First-principles data

crystal, symmetry, method, remark, E_f [eV/atom]
Lu3LaS4, Pm-3m, DFT-LDA, doubtful: it includes the strain energy of another functional's geometry, -2.04